DFT results

formula	case	functional	remark	¹¹⁵In isotropic hyperfine coupling constant [MHz]	¹¹⁵In hyperfine coupling tensor principal component (smallest in magnitude) [MHz]	intermediate-magnitude principal value of the ¹¹⁵In hyperfine tensor [MHz]	principal value of A(¹¹⁵In) with the largest magnitude [MHz]
a-InGaZnO4 at a low density of 4.75 g/cm³	In atom (neighbours O at 2.04 and 2.05 Å; nearest metal Zn at 3.19 Å; 2.96 Å from the defect) with the most spin in its sphere at an O vacancy holding one H (charge 0; as H on metal; the missing O was bonded to 2 In and 1 Ga; nearest metals Ga at 1.8 Å, In at 2.0 Å, In at 3.0 Å, Zn at 3.1 Å and In at 3.8 Å)	HSE06 on r2SCAN geometries	not checked against measurements; a learned potential made the glass; this method's Ga and In couplings were 30 to 70% too small in two measured radicals; the isotropic part lacks core polarization; this form is never the stable one in HSE06	6785	6657	6690	7010